Computed values

Calculations on cubic potassium hafnium ruthenium oxide K2HfRuO6 in Fm-3m with TPSS (remark: doubtful) yield a volume of 13 Å^3/atom.
Calculations on orthorhombic AlBGaInSb4 in P222 with PBEsol yield a volume of 27 Å^3/atom.
With r2SCAN, we obtain for orthorhombic Ni3Pd intermetallic in Fmmm a volume of 12 Å^3/atom.
With r²SCAN+rVV10, we obtain for rhombohedral magnesium cadmium zinc telluride MgCdZnTe3 in R3m a volume of 32 Å^3/atom.